Computed values

* VFeCoAg (Pmmm, No. 47): WC (remark: doubtful) DOS within ~0.2 eV of EF 0.841 states/eV per atom, mean Fermi speed 2.009 10⁵ m/s, DOS spin polarization near EF -85.32 %, maximum local spin moment 1.746 μ_B
* YFe2CoC (P4/mmm): DFT (PBEsol) (remark: doubtful: two programs disagree under PBEsol) DOS within ~0.2 eV of EF 0.999 states/eV per atom
* Hf2NbC2N (Imm2, No. 44): AM05 DOS within ~0.2 eV of EF 0.288 states/eV per atom
* RuIr4Ni (Amm2, No. 38): vdW-DF DOS within ~0.2 eV of EF 1.310 states/eV per atom